Formula, Space group, Method, Formation enthalpy [eV atom⁻¹]
Ca2Sb, No. 139, optB86b-vdW, -0.96
SrYAgS3, No. 12, r²SCAN, -1.88
TlNbTeO5, Cc, r2SCAN+rVV10, -1.88
AuPH2, P4222, r2SCAN+rVV10, -0.07
ordered Cs0.5Rb0.5F, No. 225, r²SCAN, -2.79
KLiBe2F6, No. 1, r2SCAN+rVV10, -3.39
tungsten sulfoselenide, No. 164, r2SCAN+rVV10, -0.75
HfGeTe, No. 129, r²SCAN, -0.77
Be10P2Se7, No. 119, r2SCAN+rVV10, -0.78
antimony(III) oxyfluoride, No. 14, r2SCAN+D4, -1.89
CsZn4P3, No. 123, r²SCAN, -0.42
MgHCl, Pnma, r²SCAN, -1.17